First-principles data

## TlInS2 [I222]
PET-OMat-S (machine-learned potential) results
remark: doubtful: the cell and its end members may not have kept one structure
energy of mixing from TlS and InS in the I4/mcm structure: 0.800 meV/atom